First-principles data

Crystal; Space group; Functional; Remark; net spin moment [μB per atom]
BaNb7O9; P4/mmm; GGA-PBE; -; 0.00
LuO3Pm; Cm; GGA-PBEsol; 4f moments left out; 0.00
Lu3Y12Ni2; I4/mmm; r²SCAN; -; 0.03
BrIrSe; P6_3mc; r²SCAN+D4; -; 0.00
LiScSe2; Cmmm; r²SCAN+rVV10; -; 0.00
CrCsMnS2; Cccm; r²SCAN; -; 0.00
Cu4KO12P3; P-1; r²SCAN; -; 0.00
AuF5Xe; Cm; r²SCAN+D4; -; 0.00
Cs4S3Sr; Cmc2_1; r²SCAN; -; 0.00
BiCdClO2; Amm2; r²SCAN+rVV10; -; 0.00
zincblende boron phosphide; F-43m; r²SCAN; -; 0.00
NaTl-type CdLi; -; GGA-PBE; -; 0.00